Computed values

Task: estimate the rMS-RPBEl result for the Ti3Fe2Ga(110) surface in P4/mmm (8.2 Å film) (remark: doubtful: it includes the strain energy of another functional's geometry).
Answer: surface energy 2.09 J/m2

Task: estimate the PBEsol result for the Sc4ZrPd5(110) surface in P4/mmm (4.6 Å film).
Answer: surface energy 1.32 J/m2

Task: estimate the r2SCAN result for the Ti7Rh(010) surface in Immm (11.2 Å film).
Answer: surface energy 2.02 J/m2

Task: estimate the LDA result for the BaPd2GaSb(100) surface in P4/nmm (4.6 Å film) (remark: doubtful: it includes the strain energy of another functional's geometry).
Answer: surface energy 0.94 J/m2

Task: estimate the MACE-MPA-0 (machine-learned potential) result for the YbRu2Ge2(100) surface in I4/mmm (6.3 Å film).
Answer: surface energy 1.66 J/m2

Q: What does r2SCAN give for a (10-10) slab of PtB (platinum monoboride) in P-3m1 (15.9 Å film)?
A: The surface energy is 1.62 J/m2.

Task: estimate the HSE06 result for the HfNi3Zn2(10-10) surface in P-3m1 (7.2 Å film) (remark: doubtful: it includes the strain energy of another functional's geometry).
Answer: surface energy 1.91 J/m2

Q: What does r2SCAN give for the Mn3B4(100) surface in Immm (4.4 Å film) (remark: doubtful)?
A: The surface energy is 2.98 J/m2.

Task: estimate the MS-B86bl result for the CaZr4Zn5(110) surface in P4/mmm (9.5 Å film) (remark: doubtful: it includes the strain energy of another functional's geometry).
Answer: surface energy 1.36 J/m2

Q: What does HISS give for the Ba3Ge4(010) surface in Immm (12.4 Å film) (remark: doubtful: it includes the strain energy of another functional's geometry)?
A: The surface energy is 0.78 J/m2.

Task: estimate the r2SCAN result for the Y2VAsO8(100) surface in I-4m2 (7.1 Å film).
Answer: surface energy 0.67 J/m2

Task: estimate the HSE06 result for the ZrNb3C3(11-20) surface in R3m (7.9 Å film) (remark: doubtful: it includes the strain energy of another functional's geometry).
Answer: surface energy 3.04 J/m2

Task: estimate the WC result for the In2Ge(110) surface in Fm-3m (9.5 Å film) (remark: doubtful: it includes the strain energy of another functional's geometry).
Answer: surface energy 0.52 J/m2

Q: What does PBEsol give for the In4P3As(11-20) surface in P3m1 (10.5 Å film)?
A: The surface energy is 0.57 J/m2.

Q: What does PBEsol give for the Hf2IrAl3(10-10) surface in P63/mmc (4.5 Å film)?
A: The surface energy is 1.92 J/m2.

Q: What does BEEF-vdW give for the YPtAg(010) surface in Cmcm (19.0 Å film) (remark: doubtful: it includes the strain energy of another functional's geometry)?
A: The surface energy is 1.51 J/m2.

Q: What does HSE06 give for the Cd4ZnS4Te(100) surface in Imm2 (8.3 Å film)?
A: The surface energy is 0.32 J/m2.

Q: What does r2SCAN give for the AuCu3-type UIr3(111) surface (9.2 Å film)?
A: The surface energy is 2.24 J/m2.

Q: What does BEEF-vdW give for the TiMn2Sb(110) surface in Fm-3m (8.5 Å film) (remark: doubtful: it includes the strain energy of another functional's geometry)?
A: The surface energy is 1.64 J/m2.

Task: estimate the vdW-DF result for the CaScCu2Ga2(11-20) surface in P-3m1 (4.3 Å film) (remark: doubtful: it includes the strain energy of another functional's geometry).
Answer: surface energy 1.29 J/m2

Task: estimate the SevenNet-0+D3(BJ) (machine-learned potential) result for the LuBiO3(100) surface in Pnma (12.2 Å film).
Answer: surface energy 1.16 J/m2

Task: estimate the PBEsol result for the MgV4GaC2(11-20) surface in P-6m2 (7.3 Å film).
Answer: surface energy 2.83 J/m2

Q: What does PET-OMAD-S (machine-learned potential) give for the PbCd3S4(010) surface in Cm (6.3 Å film)?
A: The surface energy is 0.32 J/m2.

Q: What does r2SCAN give for the (001) surface of KBH4 in P42/nmc (9.8 Å film)?
A: The surface energy is 0.14 J/m2.

Task: estimate the HSE06 result for the (100) surface of Ga5P2Sb3 in Imm2 (8.3 Å film).
Answer: surface energy 0.57 J/m2

Task: estimate the r2SCAN result for the Cs2OsO2Cl4(100) surface in I4/mmm (14.4 Å film).
Answer: surface energy 0.11 J/m2

Task: estimate the WC result for the LaNiAgSi2(100) surface in P4/nmm (6.3 Å film) (remark: doubtful: it includes the strain energy of another functional's geometry).
Answer: surface energy 1.65 J/m2

Q: What does PET-OMat-S (machine-learned potential) give for the (11-20) surface of Co2AgAl in P-6m2 (5.3 Å film)?
A: The surface energy is 1.34 J/m2.

Q: What does HSE06 give for the (110) surface of FeSi in Pm-3m (17.4 Å film) (remark: doubtful: it includes the strain energy of another functional's geometry)?
A: The surface energy is 2.11 J/m2.

Task: estimate the PBEsol result for the CsRbCd2P2(11-20) surface in P-3m1 (11.0 Å film).
Answer: surface energy 0.44 J/m2

Task: estimate the r2SCAN result for the LaNiGe(100) surface in P4/nmm (6.3 Å film).
Answer: surface energy 1.08 J/m2

Task: estimate the PBEsol result for the CsYbS2(11-20) surface in R-3m (5.9 Å film).
Answer: surface energy 0.67 J/m2